Simulation summary

crystal; space group; case; theory; remark; result
ZrO2, tetragonal, S.G. P42/nmc, cation sites 6.25% Mg and 6.25% W; -; relaxed lattice parameters and positions (zero stress), one Zr28Mg2W2O64 SQS, no configurational averaging; PBEsol; "not checked against measurements; the tetragonal cell is distorted, and is tetragonal only on average"; "shortest edge of the pseudocubic cell 5.062 Å; middle edge of the pseudocubic cell 5.071 Å; longest edge of the pseudocubic cell 5.230 Å"
a-As2Se3; -; reaction As-As + HF → As-F + H-As of one molecule with one As-As bond, at one 2.52 Å bond picked as typical, with the attacked As bonded to 2 Se and 1 As, and the leaving As to 2 Se and 1 As at angles of 93° and 106° to the bond, with the molecule beside it, before it reacts; r2SCAN+rVV10; a learned potential made the glass; "Bader charge of the attacked As 0.42 e; Bader charge of the leaving As 0.29 e; Bader charge of the molecule's F -0.80 e; Bader charge of the transferred H 0.67 e"
freestanding (111)-oriented cubic Fm-3m ZrO2 thin film with a thickness of 5 cation layers; -; 2 O per face in a 45 Å² surface unit cell, each replaced with 2 F; r2SCAN+rVV10; "not checked against measurements; the film left that phase as it relaxed, and what it became depends on the search"; "mean bond length of O bound to 4 cations (at the surface) 2.26 Å; mean Bader charge of O bound to 4 cations (at the surface) -1.35 e"
amorphous In-Ga-Zn-O (In:Ga:Zn = 1:1:2); -; "O atom (of a hydroxyl; neighbours Ga at 1.85 Å (which has 4 O), Zn at 2.20 Å (4 O), In at 2.22 Å (5 O); H at 1.015 Å; 1.01 Å from the defect) at interstitial H (charge +1; as a hydroxyl; nearest metals Ga at 2.5 Å, In at 2.7 Å, Zn at 2.7 Å, Zn at 2.7 Å and Zn at 2.9 Å)"; HSE06 on r2SCAN geometries; "such values missed their lab check; a learned potential made the glass"; "quadrupole coupling C_Q of ¹⁷O -4.55 MHz; field-gradient asymmetry η 0.66"
chlorine-terminated Ge(110) surface; -; reaction SiH3(g) + Cl* → SiH3Cl(g) (abstraction by a radical) at a surface Ge atom, in-plane supercell area 1.36 nm²; RPBE//r2SCAN+rVV10; "not checked against measurements; includes the strain of a crowded layer"; "reaction energy (from the separated reactants to the separated products) -2.04 eV; reaction energy (from the separated reactants to the adsorbed products, before desorption) -1.86 eV; desorption energy of the gaseous product -0.18 eV"
zircon-type hafnium(IV) silicate; -; nearest-neighbor Y_Hf–H_i pair, q = 0; r2SCAN; -; "Bader charge of O (one atom 2.9 Å from the defect's centre) -1.50 e; Bader charge of O (one atom 3.0 Å from the defect's centre) -1.50 e; Bader charge of Hf (one atom 3.1 Å from the defect's centre) 2.73 e; Bader charge of O (mean over 2 atoms 3.2 Å from the defect's centre) -1.49 e; Bader charge of O (one atom 3.3 Å from the defect's centre) -1.50 e; Bader charge of O (one atom 3.5 Å from the defect's centre) -1.49 e"
amorphous gallium zinc oxide with an atomic Ga:Zn ratio of 1:5; -; "Zn atom (bonded to 4 O; 3.74 Å from the defect) at an O vacancy (charge 0; the missing O was bonded to 1 Ga and 3 Zn; nearest metals Zn at 1.5 Å, Zn at 1.6 Å, Zn at 1.6 Å, Ga at 2.6 Å and Zn at 3.2 Å)"; r2SCAN; "such values missed their lab check; a learned potential made the glass"; "quadrupole coupling C_Q of ⁶⁷Zn -29.6 MHz; field-gradient asymmetry η 0.53"
Ni(CH2CHCH2)2 + CH3CH2I + H2 thermal ALD of Ni on an Ni(111) substrate, reactants dosed in the order listed; -; doses: 10 Pa for 2 s then 100 Pa for 10 s then 100 Pa for 10 s, with 5 s purges; a mean-field microkinetic model on optB88-vdW//rev-vdW-DF2 (worse than guessing on published processes); "this model missed its lab check; the model has no sink for the precursor's carbon, so any that stays limits growth; no sign that the precursor is stable"; highest temperature of the ALD window (scanned from 50 to 400 °C) 225 °C
amorphous SiO2 surface model (OH coverage = 4.1 nm⁻²); -; "band of the rock of CH3 bonded to Si (mixed with the motion of the slab's own bonds; the 3rd highest in wavenumber of 3 such; one mode per cell) at the reacting site after the step O-H* + SiMe3Cl → O-SiMe3* + HCl, 1.5 nm² per periodic cell"; r2SCAN+rVV10; "one small patch, and a learned potential made the glass; the product may have lower forms; less sure, as it couples to atoms that were held"; share of the named motion in the band 64 %
monoclinic hafnium(IV) oxide; P21/c, monoclinic; nearest-neighbor V_Hf–H_i pair, N↑ − N↓ equivalent to 1 μB at q = 0 and 0 μB at q = -1; HSE06; -; "transition level above valence band (0/-1) 1.76 eV; transition level below conduction band (0/-1) 3.96 eV"
aqueous [Ga(C7H6N2)(OH)(H2O)4]²⁺; -; "octahedral, singlet, ligand bound by 1 ring N, protonated at ring N; ligand, in any protonation state: benzimidazole"; ωB97M-V/SMD//B3LYP-D4 with no outer waters; -; "HOMO energy -9.172 eV; LUMO energy (may be a diffuse state) 0.289 eV; continuum solvation energy -893.2 kJ/mol; dipole moment (about the center of mass) 18.41 D"
tetragonal SnO2 (tin(IV) oxide); P42/mnm, tetragonal; rutile-type, (001)[010] shear, all other stress components relaxed; RPBE; -; "true shear stress (at 21% shear strain) 14.8 GPa; true shear stress (at 24.5% shear strain) 16.6 GPa; true shear stress (at 28% shear strain) 18.3 GPa; true shear stress (at 31.5% shear strain) 19.9 GPa; true shear stress (at 35% shear strain) 21.2 GPa; true shear stress (at 36.8% shear strain) 21.8 GPa"